CuGa2AsTe2 (I-4m2) was studied in r2SCAN, where its volumetric mass density equals 5.73 g/cm³, its energy above the lowest-energy combination of other phases equals 17 meV per atom and its cohesive energy of the solid equals 3.19 eV atom⁻¹.

CoOs₃ (Pm-3m) was studied in r2SCAN, where its volumetric mass density equals 19.90 g/cm³, its energy above the lowest-energy combination of other phases equals 253 meV per atom, its cohesive energy of the solid equals 7.02 eV atom⁻¹ and its N(E_F) equals 0.62 per eV per atom.

Na₈BeAl₄Si₇O₂₄Cl₂ (P-4) was studied in r2SCAN, where its volumetric mass density equals 2.29 g/cm³, its energy above the lowest-energy combination of other phases equals 60 meV per atom and its cohesive energy of the solid equals 5.65 eV atom⁻¹.

Within r2SCAN, Fe4Al (I4/m) is found to have a volumetric mass density of 6.91 g/cm³, an energy above the lowest-energy combination of other phases of 26 meV per atom, a cohesive energy of the solid of 4.58 eV atom⁻¹ and a N(E_F) of 0.54 per eV per atom.

Within r2SCAN+U, Ba₂Cr₂Ti₄O₁₃ (C2/m) is found to have a volumetric mass density of 4.89 g/cm³ and an energy above the lowest-energy combination of other phases of 1 meV per atom.

Within r2SCAN+U, brannerite-type copper(II) metavanadate (C2/m) is found to have a volumetric mass density of 4.39 g/cm³ and an energy above the lowest-energy combination of other phases of 1 meV per atom.

Within r2SCAN, Pd₂Bi (I4/mmm) is found to have a volumetric mass density of 12.54 g/cm³, an energy above the lowest-energy combination of other phases of 31 meV per atom, a cohesive energy of the solid of 3.72 eV atom⁻¹ and a N(E_F) of 0.39 per eV per atom.

Ca₂Zn₃Al₆ (P-62m) was studied in r2SCAN, where its volumetric mass density equals 3.38 g/cm³, its energy above the lowest-energy combination of other phases equals 25 meV per atom, its cohesive energy of the solid equals 3.02 eV atom⁻¹ and its N(E_F) equals 0.31 per eV per atom.